## ScCu4Au [F-43m]
r²SCAN results
density: 10.00 g/cm³
energy above competing phases: -26 meV/atom
cohesive energy: 4.16 eV/atom
states at Fermi level: 0.54 per eV per atom

## tetragonal BaTiO3 [P4mm]
r²SCAN results
density: 5.97 g/cm³
energy above competing phases: -39 meV/atom
cohesive energy: 6.46 eV/atom
expt.: density = 6.08 g/cm³ (tetragonal, 293 K)

## V13S25 [P-3]
r²SCAN results
density: 3.50 g/cm³
energy above competing phases: 24 meV/atom
cohesive energy: 4.59 eV/atom

## ordered CuGaTe0.5S1.5 [C2]
r²SCAN results
density: 4.95 g/cm³
energy above competing phases: 42 meV/atom
cohesive energy: 3.64 eV/atom

## LiPt [R-3m]
r²SCAN results
density: 12.33 g/cm³
energy above competing phases: -68 meV/atom
cohesive energy: 4.27 eV/atom
states at Fermi level: 0.28 per eV per atom

## Li2Bi4Te [R-3m]
r2SCAN+D4 results
density: 7.39 g/cm³
states at Fermi level: 0.051 per eV per atom

## Nb7Ir2B10 [Cmmm]
r²SCAN results
density: 9.35 g/cm³
energy above competing phases: 42 meV/atom
cohesive energy: 7.13 eV/atom
states at Fermi level: 0.52 per eV per atom

## PtCuZn2 [I4/mmm]
r²SCAN results
density: 12.07 g/cm³
energy above competing phases: -11 meV/atom
cohesive energy: 3.53 eV/atom
states at Fermi level: 0.29 per eV per atom